SevenNet-l3i5 (machine-learned potential) gives ordered ScGa<sub>0.5</sub>Al<sub>0.5</sub>O<sub>3</sub> (#146) (remark: without LO-TO splitting) a highest-frequency Γ mode without LO–TO splitting of 654 cm-1. LDA (VWN) predicts that GaBNAs (P-6m2) (at 0.5 GPa) (remark: doubtful: the gap is so narrow that the bands may be crossed or inverted) has a calculated E<sub>g</sub>^dir of 0.060 eV. PBEsol predicts that ZrHfCN (#6) (uniaxial strain ∥ [010]: -1%) has a maximum first-shell bond length around carbon of 2.309 Å and a mean transverse strain ε<sub>trans</sub> of 0.219 %. PBE predicts that HgSiO<sub>3</sub> (#155) has a ΔE<sub>f</sub> of -1.4 eV atom⁻¹. HSE06@PBE gives hexagonal GeO<sub>2</sub> a calculated E<sub>g</sub>^dir of 5.312 eV. In the lab, it shows a band gap of 6.6 eV (hexagonal, quartz type). PBEsol predicts that rock-salt BiSc (uniaxial strain ∥ [111]: +0.5%) has a lattice parameter a of 5.944 Å, a density of 8.032 g/cm^3, an average nearest-neighbor distance ⟨d<sub>NN</sub>⟩ of 2.972 Å, a minimum first-shell distance around Bi of 2.972 Å, a maximum first-shell bond length around bismuth of 2.972 Å and a mean transverse strain ε<sub>trans</sub> of -0.171 %. In the lab, unstrained BiSc (NaCl type, Fm-3m) shows a = 5.954 Å (X-ray diffraction). GW (G₀W₀@PBE) predicts that KO3Br (R3m) (-3% biaxial strain in the (0001) plane) has a calculated E<sub>g</sub>^dir of 6.540 eV. PBEsol gives Co<sub>3</sub>NbLi<sub>4</sub>O<sub>8</sub> (#166) a lattice parameter a of 5.806 Å, a length of lattice vector c of 14.67 Å, a density of 4.949 g/cm^3 and an average nearest-neighbor distance ⟨d<sub>NN</sub>⟩ of 2.024 Å. PBEsol gives Rh<sub>2</sub>WTi (#123) (ε<sub>biax</sub> = +1.6% in the (001) plane, all other strains zero) a density of states within about 0.2 eV of the Fermi energy of 0.900 states/eV per atom, an avg. Fermi velocity v<sub>F</sub> of 3.715 10⁵ m/s and a half-trace of the in-plane stress tensor (compression negative) of 8.648 GPa. rev-vdW-DF2 predicts that TiMo<sub>3</sub>S<sub>8</sub> (#187) has a density of states within about 0.4 eV of the Fermi energy of 0.151 states/eV per atom. GLLB-SC gives Cd3SSe2 (R3) (+3% biaxial strain in the (0001) plane, other dimensions held) a calculated E<sub>g</sub>^dir of 1.543 eV. PBE+D3 predicts that Ge<sub>2</sub>SiN<sub>4</sub> (#9) (ε<sub>biax</sub> = -1.5% in the (001) plane, all other strains zero) has a CBM effective mass of 0.32 m0.